Within r2SCAN meta-GGA, interstitial H in a-InGaZnO4 at a reduced density of 4.75 g/cm³ (168-atom sample no. 6) (remark: a learned potential made the glass; the activation energy is too high, to judge by measurements) is found to have a long-range migration barrier from the lowest-energy site, charge state +1 of 1.47 eV.